{"formula": "bare Mo(110) surface", "case": "C atom (bonded to 3 C, and to Mo of the surface) of intact adsorbed benzaldehyde, surface coverage 0.89 nm⁻²", "xc": "RPBE ΔSCF on r2SCAN+rVV10 geometries", "remark": "not checked against measurements", "core-level C 1s binding-energy shift (relative to C bonded to 3 C in gaseous benzaldehyde, after adding the adsorbate-free surface's work function) [eV]": -1.66}
{"formula": "CH3C(CH3)C(CH3)CH3* on mixed Ru/Si-terminated RuSi(110) (CsCl structure)", "xc": "optB88-vdW//rev-vdW-DF2", "remark": "the same calculation in rev-vdW-DF2 missed its lab check on binding energies", "harmonic Gibbs free energy of adsorption at 10 Pa and 200 °C [eV]": 0.68, "harmonic Gibbs free energy of adsorption at 10 Pa and 300 °C [eV]": 0.98, "harmonic Gibbs free energy of adsorption at 10 Pa and 400 °C [eV]": 1.28}
{"formula": "Si3Ge (P-4m2) at a substitutional B doping level of 1.5×10²¹/cm³ (12.5% of Ge positions)", "case": "long-range-ordered alloy, regularly spaced neutral dopants, constrained to the pristine r2SCAN cell, no SO coupling", "xc": "HSE06 on r2SCAN geometries", "remark": "this method missed its lab check", "computed bandgap shift of the undoped host with the same number of holes and a uniform compensating background [eV]": -0.002, "conductivity effective mass of the undoped host with an equal hole concentration in jellium [m₀]": 0.374, "unscreened Drude plasma frequency of the pure host with equivalent jellium-compensated hole doping [eV]": 2.36}
{"formula": "gaseous SiMeI3", "case": "name: triiodo(methyl)silane", "xc": "B2GP-PLYP-D3(BJ)//ωB97X-D3(BJ)", "remark": "not checked against measurements", "IP_vert [eV]": 9.11, "adiabatic ionisation potential (AIP) for forming the rearranged cation [eV]": 8.93, "vertical electron affinity [eV]": 0.13, "adiabatic electron affinity [eV]": 1.26, "anion vertical electron detachment energy (VEDE) [eV]": 2.34}
{"formula": "Pca2₁ HfO2", "case": "(101) film, -3% biaxial strain, homogeneous switching via the tetragonal phase", "xc": "HSE06 on r2SCAN+rVV10 geometries", "remark": "not checked against measurements; the tetragonal structure is no minimum here, so the path may pass by others", "energy barrier for polarization reversal [meV per formula unit]": 64.4}
{"formula": "Al substituting for Ru at the Σ5 (210)[001] symmetric tilt grain boundary in CsCl-type RuAl", "case": "one antisite atom per 1.19 nm²", "xc": "GGA-PBEsol", "remark": "not checked against measurements", "antisite-induced change in the ideal work of separation, per antisite atom, in the Rice-Wang model (negative if cohesion is weakened), antisite atom at the lowest-energy site on either fracture surface [eV]": -0.67}
{"formula": "amorphous InGaZnO4", "case": "Zn atom (bonded to 4 O; 3.95 Å from the defect) at an O vacancy (charge +2; the missing O was bonded to 2 In, 1 Ga and 1 Zn; nearest metals In at 2.3 Å, Zn at 2.4 Å, In at 2.5 Å, Ga at 2.8 Å and Zn at 3.3 Å)", "xc": "r²SCAN", "remark": "such values missed their lab check; a learned potential made the glass", "nuclear quadrupole coupling constant C_Q of ⁶⁷Zn [MHz]": 29.2, "quadrupolar asymmetry parameter ηQ": 0.24}
{"formula": "pristine Ru(0001)", "case": "reaction [CH3O3S]* + Ru(EtCp)2 → EtCp* + [CH3O3S]Ru(EtCp)* (Ru(EtCp)2 = bis(ethylcyclopentadienyl)ruthenium) at a full inhibitor layer of methanesulfonic acid (bound by MeSO3H → CH3SO3* + ½ H2; 5.7 per nm²), less one molecule per cell,, surface cell area 1.57 nm², p = 10 Pa", "xc": "transition-state theory on rev-vdW-DF2//r2SCAN+rVV10", "remark": "not checked against measurements; from a constrained structure, not a true saddle; with estimated vibrations", "common logarithm of the forward reaction rate coefficient (per second, from the adsorbed state) at 250 °C": -56.4}